Calculated properties

At the Boltzmann equation in PET-MAD, on a structure that the potential relaxed and DFT didn't level, Rb₂Na₃TaO₅ (C2/c) (temperature: 300) shows a share of the lattice thermal conductivity that is tunnelling between modes at 300 K by the Boltzmann equation in a learned potential of 22 %, a share of the heat-carrying phonons' scattering that is by four-phonon collisions at 300 K by the Boltzmann equation in a learned potential of 11 % and a free path beyond which half of the heat is carried at 300 K by the Boltzmann equation in a learned potential of 7.6 nm. At the r2SCAN, of the electrons alone, at long wavelengths level, NaSnP (R3m) shows a refractive index of 2.988 and a birefringence of 0.656. At the anisotropic Eliashberg theory in PBEsol level, fcc RuH shows a superconducting temperature by anisotropic Eliashberg theory of 2.4 K. At the r2SCAN meta-GGA level, La₂O₂Te (I4/mmm) shows a magnetic moment of 0.00 μB/atom. At the r2SCAN+rVV10 level, Na5InS2 (P4/nmm) shows a ratio of the second-greatest to the greatest of the three principal plasma energies of 1. At the r2SCAN+rVV10 level, CoSeBr (Pmmn) shows a share of sunlight that a flat surface absorbs of 60 %, a plasmonic quality −ε1/ε2 at 1064 nm of 0.00, a reflectance at 1064 nm of 42 %, a transmittance of daylight through a film 10 nm thick of 40 % and a contrast of the reflectance between polarisations at 1064 nm of 37 points. According to r2SCAN+rVV10, NaAgAs₂Te₄ (R-3m) has a lowest optical vibration at Γ of -34 cm⁻¹ and a highest vibration at Γ, with the longitudinal shift of 193 cm⁻¹. According to r2SCAN meta-GGA, Os₂VGa (Fm-3m) has a density of 15.29 g/cm³, an energy above competing phases of -31 meV/atom, a cohesive energy of 6.25 eV/atom and a states at Fermi level of 0.17 per eV per atom.